Computed values

Ni3PSn2Cl (R3m, #160) / vdW-DF-C09 (remark: doubtful: it includes the strain energy of another functional's geometry) / E_form -0.3 eV/atom
intermetallic Fe6CoPtNi2 (P4mm, #99) / WC (remark: doubtful: it includes the strain energy of another functional's geometry) / E_form 0.0 eV/atom